DFT results

Li2NpSnCl8 (space group P-1) was studied in r²SCAN+rVV10, where its volume equals 27 Å^3/atom.
Within r²SCAN+rVV10, C<sub>21</sub>H<sub>16</sub>FN (space group P-1) is found to have a volume of 9 Å^3/atom.
Within r²SCAN+rVV10, Sn4AsTe2S (space group P2/m) is found to have a volume of 27 Å^3/atom.
Within r2SCAN, Ba<sub>4</sub>Cr<sub>2</sub>NbS<sub>9</sub> (space group P321) is found to have a volume of 24 Å^3/atom.